Simulation summary

one Cr atom on an unsupported 1H-MoS2 monolayer in which a single Mo is replaced with Nb, at the transition state for crossing the sheet; r2SCAN+rVV10; shortest Cr-Nb distance 2.42 Å; deformation energy of the sheet 4.51 eV